Computed values

ordered In₀.₅Ga₀.₅Se₀.₅Te₀.₅ (space group P6₃mc), 2D slab, 2 layers thick | rVV10 (remark: doubtful) | ionization potential: 5.74 eV